Calculated properties

At the HSE06 level, a Ni-for-Si substitution in zinc blende SiGe in F4̄3m, #216 (chemically ordered alloy, most stable configuration at every charge state) (remark: the same atoms are lower as another defect; the spin is unsure; not checked against measurements) shows a change in formation energy at a hydrostatic volume change of -1.5% (charge 0) of -32 meV, a change in formation energy at a hydrostatic volume change of +1.5% (charge 0) of 28 meV, a change in formation energy at -2% biaxial strain in the (001) plane in the most favourable orientation (charge 0) of -176 meV, a change in formation energy at +2% biaxial strain in the (001) plane in the most favourable orientation (charge 0) of -104 meV and a change in formation energy at +1% strain under uniaxial stress along [110] in the most favourable orientation (charge 0) of -24 meV.
According to HISS, an O vacancy in the interfacial region of orthorhombic HfO₂(100) on amorphous SiO₂ (5.0 Å into the amorphous SiO2 from interface 1, total charge 0, reaction: Si-Si + H2 → Si-H + H-Si) (remark: one path at one site in one model; may include a change elsewhere in the stack; not checked against measurements) has a forward barrier of 2.24 eV, a reverse barrier of 3.02 eV and a reaction energy (final less initial state) of -0.78 eV.
According to r2SCAN on r2SCAN+rVV10 geometries, the reaction Te-O + HF → Te-F + H-O of one molecule with one Te-O bond in amorphous phase of TeO₂ (one bond selected for low ETS, r = 1.89 Å, CN(attacked Te) = 4 O, CN(leaving O) = 2 Te, θ(Te–O–Te) = 107°) (remark: the same calculation in r2SCAN+rVV10 missed its lab check on reaction energies; a learned potential made the glass) has a reaction energy (from the free gas and the empty glass, negative if favourable) of -0.35 eV.
According to r2SCAN+rVV10, Mn at an interstitial site in orthorhombic GeAsSe in Pnna, #52 (remark: a lower state may be missing) has a unpaired electrons (charge +2) of 5, a unpaired electrons (charge +1) of 4, a unpaired electrons (charge 0) of 5, a unpaired electrons (charge -1) of 4, a unpaired electrons (charge -3) of 4 and a local moment on the Mn atom (charge +2, in its PAW sphere) of 4.37 μB.
At the r2SCAN ΔSCF level, a Zn atom (with a share of the trapped electrons; neighbours O at 1.99, 2.03 and 2.10 Å; nearest metal Ga at 2.46 Å; 1.85 Å from the defect) at an O vacancy with one H 2.2 Å away (charge -1; as H on metal; the missing O was bonded to 2 Ga and 1 Zn; the metals nearest to the vacant site are Ga at 1.2 Å, Zn at 1.9 Å, Ga at 2.4 Å, Ga at 2.7 Å and Zn at 3.1 Å) in amorphous GaZnO_x (Ga/Zn = 2/1) (remark: not checked against measurements; a learned potential made the glass; metals trap two of the electrons; without the cell's charged background, about 0.2 eV higher per unit of positive charge) shows a core-level Zn 2p binding-energy shift (relative to its element's mean in the defect-free film) of 0.03 eV.
According to DD-r2SCAN, a defect pair of an In vacancy and a Mg-for-In substitution in c-In₂O₃ (at In sites with 6 O neighbors (average 2.18 Å) and 6 O neighbors (average 2.19 Å), spin moment 4 μB in the +2 charge state and 3 μB in the +1 charge state) (remark: the same atoms are lower as another defect; such values missed their lab check) has an emission width at 0 K (electron capture at charge +2) of 0.48 eV.
At the r2SCAN+rVV10 level, the band of the bend of OH bonded to Si (mixed with the Si-O stretch of OH bonded to Si; motion of the slab's own bonds; one mode per cell) at the reacting site after the step H2O(g) → OH* + H* (at two bonded surface atoms (bare Si and bare Si)) on otherwise H-covered Si(110) (1.3 nm² cell) (remark: not checked against measurements; the product may have lower forms) shows an infrared intensity (per cell, field normal to the surface) of 4.6 km/mol.
At the r2SCAN level, H at an interstitial site in MgO (total spin moment of 1 μB in the 0 charge state and 0 μB in the -1 charge state) (remark: one charge is never the lowest (negative U); such values missed their lab check) shows an emission width at 0 K (hole capture at charge -1) of 0.75 eV.
At the r2SCAN on HSE06 geometries level, a substitutional Mg dopant in Ge (at the measured lattice, charge -1, spin 1/2, about Cs symmetry, nucleus: Mg with 4 Ge at 2.51 to 2.57 Å, part of the defect, 2.57 Å from the atom with the most spin) (remark: not fully relaxed; probably depends on the cell's size; sensitive to the k-mesh; the isotropic part lacks core polarization) shows an isotropic ²⁵Mg hyperfine coupling a of -0.61 MHz and an axial ²⁵Mg hyperfine coupling b (A∥ = a + 2b) of -1.80 MHz.
According to detailed balance with unit sticking on optB88-vdW//rev-vdW-DF2, surface-bound CH₃NHCH₂CH₂N(CH₃)CH₃ on aluminum-terminated Ni₂Al₃(101̄1) (remark: the same calculation in rev-vdW-DF2 missed its lab check on binding energies) has a log10 of the desorption rate constant in s⁻¹ (200 °C) of 0.0, a log10 of the desorption rate constant in s⁻¹ (300 °C) of 3.4 and a log10 of the desorption rate constant in s⁻¹ (400 °C) of 5.8.
According to r2SCAN ΔSCF, a defect pair of a Hf-for-Al substitution and a B-for-Al substitution in AlN (charge +1, atom: N with 1 B at 1.69 Å, 2 Al at 1.94 to 1.95 Å and 1 Hf at 2.05 Å, 1.7 Å from the defect) (remark: such values missed their lab check) has a core-level N 1s binding-energy shift (relative to the perfect crystal) of 0.71 eV, an initial-state part of the N 1s shift (relative to the perfect crystal) of 0.99 eV and a final-state (screening) part of the N 1s shift (relative to the perfect crystal) of -0.28 eV.
According to PBEsol, anatase-phase TiO₂ in which sulfur replaces 1 of the oxygen atoms in 16 formula units (stress-free, space group P1, the ideal anatase cell's axes a ≤ b, single domain at 0 K and fixed strain) (remark: the same calculation in r2SCAN+rVV10 missed its lab check; functionals give different space groups; the cell is polar, so this may be a frozen ferroelectric's response) has a lowest principal static permittivity of 30.9, a middle principal static permittivity of 52.6 and a highest principal static permittivity of 82.3.